First-principles data

G0W0 from r2SCAN predicts that Ag2SnTe2Se (Cmc2_1) has a computed fundamental band gap from G₀W₀ of 0.37 eV.

hybrid DFT (HSE06) predicts that ScGaO3 (P6_3cm) has an enthalpy of formation of -2.84 eV/atom.